Computed values

Within DFT (PBEsol), SnPb2SiO8 [Cmmm] is found to have a frequency of the lowest Γ-point optical mode (negative values denote imaginary frequencies) of 56.89 cm-1.
In3AlN3P [Cm] was studied in DFT (PBEsol), where its frequency of the lowest Γ-point optical mode (negative values denote imaginary frequencies) equals 98.97 cm-1.
Within HSE06 hybrid DFT, TaNi₆Cd [P4/mmm, #123] is found to have a frequency of the lowest Γ-point optical mode (negative values denote imaginary frequencies) of 105.6 cm-1.
Cu₄AlGaS₆ [Cm, #8] (+2.4% biaxial strain in the (001) plane, other dimensions held) was studied in DFT (PBEsol), where its frequency of the lowest Γ-point optical mode (negative values denote imaginary frequencies) equals 71.22 cm-1.
CoPtCu₁₀ [C2/m, #12] (at 6 GPa) was studied in EAM (force field), where its frequency of the lowest Γ-point optical mode (negative values denote imaginary frequencies) equals 95.04 cm-1.
Within HISS, Zr₂ZnIn [Pmmm, #47] is found to have a frequency of the lowest Γ-point optical mode (negative values denote imaginary frequencies) of 119.1 cm-1.
ScInAl₂N₄ [P-4m2, #115] (at 5 GPa) was studied in r2SCAN meta-GGA, where its frequency of the lowest Γ-point optical mode (negative values denote imaginary frequencies) equals 116.7 cm-1.
ScGeSbSe4 [R3m] was studied in rVV10, where its frequency of the lowest Γ-point optical mode (negative values denote imaginary frequencies) equals 36.57 cm-1.